{"compound": "gas-phase ion-pair formation e⁻ + Sn(iPr)(NMe2)2 → Sn(iPr)(NMe2)⁺ + NMe2⁻ + e⁻", "method": "ωB97M-V//ωB97X-D3(BJ)", "remark": "not checked against measurements", "thermochemical threshold energy at 0 K [eV]": 7.88}
{"compound": "3-hexyne adsorbed on amorphous SiO2 with 2.1 OSiMe3 and 2.1 OH per nm²", "system": "coverage 0.69 per nm², reacted: C7H13 (with CH3 from the surface, on Si)", "method": "rev-vdW-DF2//r²SCAN+rVV10", "remark": "not checked against measurements; one small patch, and a learned potential made the glass; the surface is metastable, as it has a lower form; other products may be lower", "reactive adsorption energy from the gas (negative if exothermic) [eV]": -1.50}
{"compound": "gaseous CFCl2Br⁻", "system": "doublet, anion of: bromodichlorofluoromethane", "method": "ωB97X-D3(BJ)", "Hirshfeld charge on the C atom [e]": -0.02, "Hirshfeld charge on the F atom [e]": -0.11, "Hirshfeld charge on each Cl atom [e]": -0.12, "Hirshfeld charge on the Br atom [e]": -0.62, "Hirshfeld spin population on the C atom": 0.47, "Hirshfeld spin population on the F atom": 0.05}
{"compound": "the aqueous cleavage of the Ge-Si bond of Ge(SiH3)(OH)2-SiH3 (a cluster model of SiGe) by H2F3⁻", "system": "3 further explicit waters, etchant at 1 mol/L, direct path with no adduct", "method": "LC-ωPBE-D3(BJ)/SMD//B3LYP-D4", "remark": "this method missed its lab check; the change with temperature is unreliable; ωB97M-V's barriers for Ge and SiGe are far above those from measured etch rates", "log10 of the Eyring rate per bond in s⁻¹ (80 °C, 1 mol/L of etchant)": -11.8}
{"compound": "gas-phase dissociative electron attachment e⁻ + HfCl(OMe)3 → Hf(OMe)3⁻ + Cl", "method": "ωB97M-V//ωB97X-D3(BJ)", "remark": "not checked against measurements", "thermochemical threshold energy at 0 K [eV]": 5.11}
{"compound": "the reaction NH3* + Cl* → NH2* + HCl* on Ru/Si-terminated CsCl-type RuSi(110)", "method": "harmonic transition-state theory on RPBE//rev-vdW-DF2", "log10 of the forward rate constant in s⁻¹ (200 °C, per site at unit coverages)": -1.4, "log10 of the forward rate constant in s⁻¹ (300 °C, per site at unit coverages)": 0.9, "log10 of the forward rate constant in s⁻¹ (400 °C, per site at unit coverages)": 2.5, "log10 of the backward rate constant in s⁻¹ (300 °C, per site at unit coverages)": 10.6}
{"compound": "amorphous multicomponent oxide with In, Ga and Zn cations in a mole ratio of 4:2:3", "system": "Zn atom (bonded to 4 O; to 5 O without the defect; 3.96 Å from the defect) at interstitial H (charge -1; as a hydroxyl; nearest metals In at 2.3 Å, Zn at 2.5 Å, In at 2.6 Å, Zn at 2.8 Å and In at 2.9 Å)", "method": "LAK on r²SCAN geometries", "remark": "such values missed their lab check; a learned potential made the glass; metals trap two of the electrons, and in HSE06 such forms are almost never as stable as charge +1; includes a lasting rearrangement of the glass; the sign means little, as η is near 1", "quadrupole coupling C_Q of ⁶⁷Zn [MHz]": -19.4}
{"compound": "the transition state of the gas-phase reaction HfCp2Cl2 + cyclo[NHSiH2NHSiH2] → Hf(cyclo[NSiH2NHSiH2])CpCl2 + CpH", "system": "singlet path; second reactant: a molecular model of a silazane ring of two Si; surface modeled: silicon nitride", "method": "ωB97X-D3(BJ)", "magnitude of the imaginary frequency [cm-1]": 1189, "total Hirshfeld charge on the first reactant's atoms [e]": 0.09}
{"compound": "pristine p(2×2)-reconstructed Si(100) with buckled dimers", "system": "Si atom (in C3H9Si; bonded to 3 C, and to Si of the surface) of reacted SiMe3(NHSiMe3) (split into C3H9Si (on Si) and C3H10NSi (on Si)), coverage 0.85 per nm²", "method": "HSE06 ΔSCF on r²SCAN+rVV10 geometries", "remark": "not checked against measurements; other products may be lower", "core-level Si 2p3/2 binding-energy shift (relative to Si bonded to N and 3 C in gaseous SiMe3(NHSiMe3)) [eV]": -1.03}
{"compound": "amorphous In-Ga-Zn oxide (In:Ga:Zn = 1:1:2)", "system": "Zn atom (neighbours O at 1.89, 2.04 and 2.09 Å; nearest metal Zn at 2.56 Å; 2.07 Å from the defect) at an O vacancy (charge +1; the missing O was bonded to 1 In, 1 Ga and 2 Zn; nearest metals Zn at 1.8 Å, Zn at 2.1 Å, In at 2.1 Å, Ga at 2.4 Å and Zn at 3.5 Å)", "method": "HSE06 on r²SCAN geometries", "remark": "not checked against measurements; a learned potential made the glass; it may ionize in a larger cell; the isotropic part lacks core polarization; this form is never the stable one in HSE06", "isotropic ⁶⁷Zn hyperfine coupling [MHz]": 212, "principal ⁶⁷Zn hyperfine value (smallest in size) [MHz]": 200, "principal ⁶⁷Zn hyperfine value (middle in size) [MHz]": 204, "principal ⁶⁷Zn hyperfine value (largest in size) [MHz]": 231}
{"compound": "NMe3 adsorbed on Ru(0001), with a full layer of H in fcc hollows", "system": "coverage 0.99 per nm², intact", "method": "vdW-DF2", "remark": "not checked against measurements", "adsorption energy (negative if bound) [eV]": -0.53}
{"compound": "intermetallic LaAl", "space_group": "Cmcm, orthorhombic", "system": "r2SCAN structure, axes c < b < a", "method": "PBEsol + Boltzmann transport with a constant relaxation time", "remark": "the same calculation in r2SCAN missed its lab check on Hall coefficients for a constant mean free path; so anisotropic that a polycrystal's value can lie far from the mean", "ordinary weak-field Hall coefficient at 295 K (negative if electron-like) (field along a) [×10⁻¹⁰ m³/C]": -11.9, "ordinary weak-field Hall coefficient at 295 K (negative if electron-like) (field along b) [×10⁻¹⁰ m³/C]": 14.1, "ordinary weak-field Hall coefficient at 295 K (negative if electron-like) (field along c) [×10⁻¹⁰ m³/C]": -7.84, "ordinary weak-field Hall coefficient at 295 K (negative if electron-like) (averaged over directions) [×10⁻¹⁰ m³/C]": -1.88}
{"compound": "homogeneous gas-phase protolytic reaction between MoCl4 and CH3OH producing Mo(CH3O)Cl3 and HCl", "method": "ωB97X-D3(BJ)", "reaction entropy at 298 K and 1 bar [J/(mol K)]": 5.5, "zero-point contribution to the reaction enthalpy [kJ/mol]": -10.6}
{"compound": "elementary step *Al(CH3)3I + *MoO2I → *Al(CH3)2I + *MoO2(CH3)I on the Mo(321) surface", "method": "r²SCAN+rVV10//rev-vdW-DF2", "remark": "the same calculation in rev-vdW-DF2 missed its lab check; only an estimate, as no saddle converged; further bonds break past the saddle", "activation barrier from the separately adsorbed reactants [eV]": 1.29}
{"compound": "second transition state in the aqueous cleavage of the Si-O bond of SiF3-OB(OH)3⁻ (a cluster model of borosilicate glass) by HF", "system": "3 further explicit waters, etchant at 1 mol/L, associative path; at this point: H transfer", "method": "ωB97M-V/SMD//B3LYP-D4", "Si-O Wiberg bond order (bond to the leaving group)": 0.64, "intrinsic atomic orbital charge on the central Si [e]": 2.05, "intrinsic atomic orbital charge on the leaving O [e]": -0.82}
{"compound": "vanadium aluminum carbide (V2AlC)", "space_group": "P63/mmc, hexagonal", "system": "H interstitial, another low site, H next to 1 Al and 3 V, 1.53 Å from the nearest ideal Al site", "method": "r2SCAN", "remark": "not checked against measurements", "relative energy (above r2SCAN's most stable site, which has H next to 3 V and 3 Al and 1 C; without zero-point energy) [eV]": 0.07}